DFT results

SnF$_{4}$(001), ligand transfer F* + SiCl3(CH3) → Cl* + SiFCl2(CH3), which hands Cl to a top Sn atom (originally bonded to 6 F), 1.65 nm² slab cell by r2SCAN+rVV10 => Cl-Sn separation at the saddle point (bond formed in the reaction) 2.46 Å, Si-F separation at the saddle point (bond formed in the reaction) 1.94 Å, interatomic Si-Cl distance in the activated complex (bond cleaved by the reaction) 2.35 Å, interatomic F-Sn distance in the activated complex (bond cleaved by the reaction) 2.09 Å, lower bound on the imaginary frequency of the transition state 108 1/cm